Computed values

Q: What does DFT (r2SCAN) give for LaIn [Cmcm]?
A: The real part ε1 of the complex permittivity for 633 nm light is -2.9 and the imaginary part of the dielectric function at 633 nm is 24.

Task: estimate the DFT (r2SCAN) result for ZnIn2Ga2 [R-3m].
Answer: real part ε1 of the complex permittivity for 633 nm light -47 and imaginary part of the dielectric function at 633 nm 18